Q: What does r2SCAN+rVV10 shifted to the HSE06 gap give for monoclinic BiInCl₆ (C2, #5)?
A: The refractive index in the long-wavelength limit is 1.95, the ion-clamped dielectric constant is 3.81, the 589 nm refractive index is 2.01, the birefringence Δn at long wavelengths is 0.057, the optical birefringence at 589 nm is 0.062 and the V-number is 23.

Q: What does r2SCAN+rVV10 give for Ca3Ga2Sb4 (C2/c)?
A: The minimum gallium–antimony bond distance d_min is 2.62 Å and the minimum calcium–antimony bond distance d_min is 3.07 Å.